Calculated properties

- Ru(0001) (clean surface), bis(ethylcyclopentadienyl)ruthenium adsorbed on a full inhibitor layer of methanethiol (bound by MeSH → CH3S* + ½ H2; 6.3 per nm²), less one molecule per cell,, cell footprint 1.57 nm²: transition-state theory on rev-vdW-DF2//r2SCAN+rVV10 (remark: not checked against measurements; with estimated vibrations) Arrhenius activation energy for molecular desorption (250 °C) 0.56 eV, decadic logarithm of the molecular desorption rate constant in s⁻¹ at 150 °C 11.6, decadic logarithm of the molecular desorption rate constant in s⁻¹ at 250 °C 12.9
- amorphous Al₂O₃ surface bearing 7.2 OH groups per nm², HfCl4 adsorbed on a full inhibitor layer of butylphosphonic acid (bound by BuPO3H2 + OH* → PC4H10O3* + H2O; 5.4 per nm²), less one molecule per cell,, cell footprint 1.11 nm²: transition-state theory on ωB97M-V//r2SCAN+rVV10 (remark: not checked against measurements; it binds more strongly between the inhibitors; one patch of a glass that a learned potential made; rates may be too high at low temperature; the reference layer relaxed to a lower form; the slab has a lower form; with estimated vibrations) Arrhenius activation energy for molecular desorption (250 °C) 0.97 eV, decadic logarithm of the molecular desorption rate constant in s⁻¹ at 150 °C 5.9, decadic logarithm of the molecular desorption rate constant in s⁻¹ at 250 °C 8.2, decadic logarithm of the molecular desorption rate constant in s⁻¹ at 350 °C 9.7
- α-cristobalite SiO2(101) with 4.9 single silanols per nm², RuO4 adsorbed, 1.63 nm² cell: transition-state theory on HSE06-D3(BJ)//r2SCAN+rVV10 (remark: not checked against measurements) Arrhenius activation energy for molecular desorption (250 °C) 0.36 eV, decadic logarithm of the molecular desorption rate constant in s⁻¹ at 150 °C 10.9, decadic logarithm of the molecular desorption rate constant in s⁻¹ at 250 °C 11.7, decadic logarithm of the molecular desorption rate constant in s⁻¹ at 350 °C 12.2, decadic logarithm of the molecular desorption rate constant in s⁻¹ at 450 °C 12.6
- W(110) (clean surface), 1,2,4-triazole adsorbed, cell footprint 1.13 nm²: transition-state theory on r2SCAN+rVV10 Arrhenius activation energy for molecular desorption (250 °C) 2.57 eV, log10 of the frequency factor for molecular desorption in s⁻¹ at 250 °C 18.7, decadic logarithm of the molecular desorption rate constant in s⁻¹ at 150 °C -11.9, decadic logarithm of the molecular desorption rate constant in s⁻¹ at 250 °C -6.0, decadic logarithm of the molecular desorption rate constant in s⁻¹ at 350 °C -2.1, decadic logarithm of the molecular desorption rate constant in s⁻¹ at 450 °C 0.8
- amorphous Si₃N₄ with 4.3 NH₂ and 4.3 NH per 100 Å² of surface, RuO4 adsorbed on a full inhibitor layer of CF3COOH (bound by CF3COOH + NH2* → C2O2F3* + NH3; 3.4 per nm²), less one molecule per cell,, cell footprint 1.16 nm²: transition-state theory on HSE06-D3(BJ)//r2SCAN+rVV10 (remark: not checked against measurements; one patch of a glass that a learned potential made; the slab has a lower form; with estimated vibrations) Arrhenius activation energy for molecular desorption (250 °C) 0.48 eV, decadic logarithm of the molecular desorption rate constant in s⁻¹ at 150 °C 9.6, decadic logarithm of the molecular desorption rate constant in s⁻¹ at 250 °C 10.8, decadic logarithm of the molecular desorption rate constant in s⁻¹ at 350 °C 11.5